Computed values

compound & space group & theory & result \\
\hline
AgBa4O12Sn3 & Im-3m & HSE06 & theoretical band gap 0.74 eV \\
PRu2W & P4/mmm & r²SCAN & zz component of the W electric-field-gradient tensor in its principal axis system 5.26 ×10²¹ V/m²; EFG asymmetry (W) 0.00; zz component of the Ru electric-field-gradient tensor in its principal axis system -1.76 ×10²¹ V/m²; EFG asymmetry (Ru) 0.00; size of the Ru NMR quadrupolar coupling C_Q 19.6 MHz; highest Ru NQR frequency 5.88 MHz \\